With r²SCAN, we obtain for WCo₇ [Fm-3m] (ε_biax = +1% in the (001) plane) a computed VBM–CBM gap of 0.00 eV.
With r²SCAN, we obtain for TiMo₂SiN₂ [P4mm] an atomic volume of 12.1 Å³/atom.
Calculations on SrAg₂GeS₃Se [P2] with PET-MAD-S 1.6 (machine-learned potential) yield a transverse sound velocity vt of the polycrystalline aggregate of 1.774 km/s and a θD^el of 207.1 K.
With PBEsol+DMFT, we obtain for CrCo₃ [I4/mmm] (ε_biax = -0.5% in the (001) plane) a maximum long-time d-shell magnetic moment in the paramagnetic phase of 0.465 μB, a largest instantaneous d-shell magnetic moment of 2.061 μB and a quasiparticle mass renormalisation of 1.635.